Computed values

V2N (space group P-31m), interstitial H, another low site, H next to 6 V and 2 N, 1.96 Å from the nearest ideal V site by r2SCAN meta-GGA → nearest H–V separation 1.97 Å, nearest H–N separation 2.31 Å
VC (space group Fm-3m), H trapped at a vacancy of V, H next to 5 V, host C displaced off the lattice sites by r2SCAN meta-GGA (remark: run without spin, though r2SCAN would give the crystal moments) → nearest H–V separation 2.01 Å, off-center displacement of H from the vacancy at the nearest ideal C site 0.18 Å, separation between the hydrogen atom and the closest vacant vanadium lattice site 2.3 Å